Calculated properties

With transition-state theory with Eckart tunneling on r2SCAN-D4//ωB97X-D3(BJ), we obtain for the gas-phase protolysis TaH2Cp2I + HI → TaHCp2I2 + H2 (remark: the same calculation in ωB97M-V missed its lab check on rates) a log10 of the rate constant in cm³ molecule⁻¹ s⁻¹ (100 °C, high-pressure limit) of -16.6, a log10 of the rate constant in cm³ molecule⁻¹ s⁻¹ (200 °C, high-pressure limit) of -15.8, a log10 of the rate constant in cm³ molecule⁻¹ s⁻¹ (300 °C, high-pressure limit) of -15.3 and a log10 of the rate constant in cm³ molecule⁻¹ s⁻¹ (400 °C, high-pressure limit) of -14.9.
With transition-state theory with Eckart tunneling on PBE0-D3(BJ)//ωB97X-D3(BJ), we obtain for the ligand exchange V(N(CH₃)₂)4 + AlH₃ → VH(N(CH₃)₂)3 + AlH₂(N(CH₃)₂) in the gas phase (remark: not checked against measurements; overstated, as the saddle lies below the reactants; the pair may be trapped as a complex) a log10 of the rate constant in cm³ molecule⁻¹ s⁻¹ (100 °C, high-pressure limit) of -10.8, a log10 of the rate constant in cm³ molecule⁻¹ s⁻¹ (200 °C, high-pressure limit) of -11.2, a log10 of the rate constant in cm³ molecule⁻¹ s⁻¹ (300 °C, high-pressure limit) of -11.4 and a log10 of the rate constant in cm³ molecule⁻¹ s⁻¹ (400 °C, high-pressure limit) of -11.5.
Calculations on the gas-phase conversion of SiH₂ClCH₃ to SiH₃Cl via protonolysis by H₂ with release of CH₄ with transition-state theory with Eckart tunneling on PBE0-D3(BJ)//ωB97X-D3(BJ) (remark: the same calculation in ωB97M-V missed its lab check on rates) yield a log10 of the rate constant in cm³ molecule⁻¹ s⁻¹ (100 °C, high-pressure limit) of -48.2, a log10 of the rate constant in cm³ molecule⁻¹ s⁻¹ (200 °C, high-pressure limit) of -40.7, a log10 of the rate constant in cm³ molecule⁻¹ s⁻¹ (300 °C, high-pressure limit) of -35.8 and a log10 of the rate constant in cm³ molecule⁻¹ s⁻¹ (400 °C, high-pressure limit) of -32.3.
Calculations on the gas-phase reaction MoO2(acac)2 + SiH3NHSiH3 → MoO2(N(SiH3)2)(acac) + Hacac (second reactant: a molecular model of an imide bridge; surface modeled: silicon nitride; Hacac: acetylacetone (enol), acac: acetylacetonate) with transition-state theory with Eckart tunneling on PW6B95-D3(BJ)//ωB97X-D3(BJ) (ωB97X-V for some structures) (remark: not checked against measurements) yield a log10 of the rate constant in cm³ molecule⁻¹ s⁻¹ (100 °C, high-pressure limit) of -19.6, a log10 of the rate constant in cm³ molecule⁻¹ s⁻¹ (200 °C, high-pressure limit) of -18.8, a log10 of the rate constant in cm³ molecule⁻¹ s⁻¹ (300 °C, high-pressure limit) of -18.2 and a log10 of the rate constant in cm³ molecule⁻¹ s⁻¹ (400 °C, high-pressure limit) of -17.8.
Calculations on the gas-phase ligand exchange TiH2F2 + SiH4 → TiH3F + SiH3F with transition-state theory with Eckart tunneling on PBE0-D3(BJ)//ωB97X-D3(BJ) (remark: not checked against measurements) yield a log10 of the rate constant in cm³ molecule⁻¹ s⁻¹ (100 °C, high-pressure limit) of -25.2, a log10 of the rate constant in cm³ molecule⁻¹ s⁻¹ (200 °C, high-pressure limit) of -22.1, a log10 of the rate constant in cm³ molecule⁻¹ s⁻¹ (300 °C, high-pressure limit) of -20.3 and a log10 of the rate constant in cm³ molecule⁻¹ s⁻¹ (400 °C, high-pressure limit) of -19.1.
With transition-state theory with Eckart tunneling on r2SCAN-D4//ωB97X-D3(BJ), we obtain for the gas-phase abstraction step [Ru(cymene)(chd)] + CH₃ → [Ru(cyclo[C(CH(CH₃)₂)CHCHC(CH₂)CHCH])(chd)] + CH₄ (chd: 1,3-cyclohexadiene, cymene: p-cymene) (remark: not checked against measurements) a log10 of the rate constant in cm³ molecule⁻¹ s⁻¹ (100 °C, high-pressure limit) of -17.1, a log10 of the rate constant in cm³ molecule⁻¹ s⁻¹ (200 °C, high-pressure limit) of -16.5, a log10 of the rate constant in cm³ molecule⁻¹ s⁻¹ (300 °C, high-pressure limit) of -16.1 and a log10 of the rate constant in cm³ molecule⁻¹ s⁻¹ (400 °C, high-pressure limit) of -15.7.
With transition-state theory with Eckart tunneling on r2SCAN-D4//ωB97X-D3(BJ), we obtain for the gas-phase oxidative addition Ir(Me-amd)(CO) + H2 → IrH2(Me-amd)(CO) (Me-amd: N,N'-dimethylacetamidinate) (remark: the same calculation in ωB97M-V missed its lab check on rates; in ωB97M-V at 300 °C it's limited by collisions, so only an upper bound; a lower saddle may exist; overstated, as the saddle lies below the reactants; may be far slower at low pressure) a log10 of the rate constant in cm³ molecule⁻¹ s⁻¹ (100 °C, high-pressure limit) of -8.8, a log10 of the rate constant in cm³ molecule⁻¹ s⁻¹ (200 °C, high-pressure limit) of -8.8, a log10 of the rate constant in cm³ molecule⁻¹ s⁻¹ (300 °C, high-pressure limit) of -8.7 and a log10 of the rate constant in cm³ molecule⁻¹ s⁻¹ (400 °C, high-pressure limit) of -8.7.
With transition-state theory with Eckart tunneling on CCSD(T)//ωB97X-D3(BJ), we obtain for the gas-phase conversion of Nb(OH)₂F₃ to Nb(OH)₃F₂ via protonolysis by H₂O with release of HF (remark: the same calculation in ωB97M-V missed its lab check on rates; a lower saddle may exist; its basis overbinds saddles with such heavy atoms, so the barrier is probably too low) a log10 of the rate constant in cm³ molecule⁻¹ s⁻¹ (100 °C, high-pressure limit) of -15.1, a log10 of the rate constant in cm³ molecule⁻¹ s⁻¹ (200 °C, high-pressure limit) of -14.7, a log10 of the rate constant in cm³ molecule⁻¹ s⁻¹ (300 °C, high-pressure limit) of -14.5 and a log10 of the rate constant in cm³ molecule⁻¹ s⁻¹ (400 °C, high-pressure limit) of -14.3.
Calculations on the gas-phase protolysis Sc(MeCp)3 + N2H4 → Sc(NH2NH)(MeCp)2 + MeCpH (MeCpH: 1-methylcyclopentadiene) with transition-state theory with Eckart tunneling on ωB97M-V//ωB97X-D3(BJ) (remark: this method missed its lab check on rates) yield a log10 of the rate constant in cm³ molecule⁻¹ s⁻¹ (100 °C, high-pressure limit) of -18.5, a log10 of the rate constant in cm³ molecule⁻¹ s⁻¹ (200 °C, high-pressure limit) of -17.8, a log10 of the rate constant in cm³ molecule⁻¹ s⁻¹ (300 °C, high-pressure limit) of -17.3 and a log10 of the rate constant in cm³ molecule⁻¹ s⁻¹ (400 °C, high-pressure limit) of -16.9.
With transition-state theory with Eckart tunneling on PW6B95-D3(BJ)//ωB97X-D3(BJ), we obtain for the gas-phase protolysis GeCl2(NH2)2 + NH3 → GeCl(NH2)3 + HCl (remark: the same calculation in ωB97M-V missed its lab check on rates) a log10 of the rate constant in cm³ molecule⁻¹ s⁻¹ (100 °C, high-pressure limit) of -18.2, a log10 of the rate constant in cm³ molecule⁻¹ s⁻¹ (200 °C, high-pressure limit) of -17.3, a log10 of the rate constant in cm³ molecule⁻¹ s⁻¹ (300 °C, high-pressure limit) of -16.7 and a log10 of the rate constant in cm³ molecule⁻¹ s⁻¹ (400 °C, high-pressure limit) of -16.2.
Calculations on SiHCl₃ + SiHCl → SiHCl₂SiHCl₂ (insertion, gas phase) with transition-state theory with Eckart tunneling on r2SCAN-D4//ωB97X-D3(BJ) (remark: the same calculation in ωB97M-V missed its lab check on rates; may be far slower at low pressure) yield a log10 of the rate constant in cm³ molecule⁻¹ s⁻¹ (100 °C, high-pressure limit) of -13.0, a log10 of the rate constant in cm³ molecule⁻¹ s⁻¹ (200 °C, high-pressure limit) of -13.3, a log10 of the rate constant in cm³ molecule⁻¹ s⁻¹ (300 °C, high-pressure limit) of -13.5 and a log10 of the rate constant in cm³ molecule⁻¹ s⁻¹ (400 °C, high-pressure limit) of -13.6.
With transition-state theory with Eckart tunneling on PBE0-D3(BJ)//ωB97X-D3(BJ), we obtain for the gas-phase silylation MoCl4 + Si2Cl6 → Mo(SiCl3)Cl3 + SiCl4 (remark: not checked against measurements) a log10 of the rate constant in cm³ molecule⁻¹ s⁻¹ (100 °C, high-pressure limit) of -39.8, a log10 of the rate constant in cm³ molecule⁻¹ s⁻¹ (200 °C, high-pressure limit) of -34.6, a log10 of the rate constant in cm³ molecule⁻¹ s⁻¹ (300 °C, high-pressure limit) of -31.2 and a log10 of the rate constant in cm³ molecule⁻¹ s⁻¹ (400 °C, high-pressure limit) of -28.8.
Calculations on the gas-phase conversion of IrF₆ to Ir(CH₃CH₂O)F₅ via protonolysis by CH₃CH₂OH with release of HF with transition-state theory with Eckart tunneling on ωB97M-V//ωB97X-D3(BJ) (remark: this method missed its lab check on rates; strong spin-orbit coupling is left out) yield a log10 of the rate constant in cm³ molecule⁻¹ s⁻¹ (100 °C, high-pressure limit) of -22.4, a log10 of the rate constant in cm³ molecule⁻¹ s⁻¹ (200 °C, high-pressure limit) of -20.4, a log10 of the rate constant in cm³ molecule⁻¹ s⁻¹ (300 °C, high-pressure limit) of -19.0 and a log10 of the rate constant in cm³ molecule⁻¹ s⁻¹ (400 °C, high-pressure limit) of -18.0.
With transition-state theory with Eckart tunneling on CCSD(T)//ωB97X-D3(BJ), we obtain for the gas-phase protolysis AlFI2 + HI → AlI3 + HF (remark: the same calculation in ωB97M-V missed its lab check on rates; its basis overbinds saddles with such heavy atoms, so the barrier is probably too low) a log10 of the rate constant in cm³ molecule⁻¹ s⁻¹ (100 °C, high-pressure limit) of -15.5, a log10 of the rate constant in cm³ molecule⁻¹ s⁻¹ (200 °C, high-pressure limit) of -15.1, a log10 of the rate constant in cm³ molecule⁻¹ s⁻¹ (300 °C, high-pressure limit) of -14.8 and a log10 of the rate constant in cm³ molecule⁻¹ s⁻¹ (400 °C, high-pressure limit) of -14.6.
Calculations on the gas-phase conversion of ReF₆ to ReF₅I via protonolysis by HI with release of HF with transition-state theory with Eckart tunneling on ωB97M-V//ωB97X-D3(BJ) (remark: this method missed its lab check on rates; strong spin-orbit coupling is left out) yield a log10 of the rate constant in cm³ molecule⁻¹ s⁻¹ (100 °C, high-pressure limit) of -29.8, a log10 of the rate constant in cm³ molecule⁻¹ s⁻¹ (200 °C, high-pressure limit) of -26.3, a log10 of the rate constant in cm³ molecule⁻¹ s⁻¹ (300 °C, high-pressure limit) of -24.0 and a log10 of the rate constant in cm³ molecule⁻¹ s⁻¹ (400 °C, high-pressure limit) of -22.3.
With transition-state theory with Eckart tunneling on ωB97M-V//ωB97X-D3(BJ), we obtain for the reaction Sc(N(CH₃)₂)3(g) + SiH₄(g) → Sc(N(CH₃)₂)2(SiH₃)(g) + HN(CH₃)₂(g) (remark: not checked against measurements) a log10 of the rate constant in cm³ molecule⁻¹ s⁻¹ (100 °C, high-pressure limit) of -20.4, a log10 of the rate constant in cm³ molecule⁻¹ s⁻¹ (200 °C, high-pressure limit) of -18.5, a log10 of the rate constant in cm³ molecule⁻¹ s⁻¹ (300 °C, high-pressure limit) of -17.4 and a log10 of the rate constant in cm³ molecule⁻¹ s⁻¹ (400 °C, high-pressure limit) of -16.6.